First-principles data

Task: estimate the TPSS result for YNbO4 in C2/m (remark: doubtful: it includes the strain energy of another functional's geometry).
Answer: total energy with respect to the I41/a structure 67.27 meV atom⁻¹